compound; case; functional; remark; result
Al(111) surface carrying 1.2 adsorbed sulfur atoms per nm², with no termination before adsorption; 0.83 nm^2 surface supercell; r2SCAN+rVV10; from a provisional projection; "mean ICOHP in the starting surface of the aluminum–aluminum back bonds that remain intact, surface Al subsequently bonded to 1 added S -1.97 eV; mean ICOHP of the intact Al–Al back bonds after modification, for surface Al bonded to 1 added S -1.70 eV"
clean (10-10) surface of AlN following HCl adsorption to a coverage of 1.1 molecules/nm²; 0.93 nm^2 surface supercell; r2SCAN+rVV10; from a provisional projection; "pre-modification mean ICOHP of the back bonds to Al that survive, at surface N that becomes bonded to 1 added H -6.81 eV; ⟨ICOHP⟩ of intact N–Al backbonds, after modification, surface N with 1 added H -5.45 eV"
a rearranged form of amorphous Al2O3 with F, after adsorbing 7.2 HF per nm²; 1.11 nm² cell; r2SCAN+rVV10; "a rebuilt layer, which a real surface needn't reach; from a provisional projection; one patch of a glass that a learned potential made"; "avg. ICOHP(O–Al) before modification (intact back bonds, lifted surface O bound to 2 added H) -5.32 eV; ICOHP_avg of retained O–Al back bonds following the modification step (lifted surface O coordinated by 2 introduced H) -4.24 eV"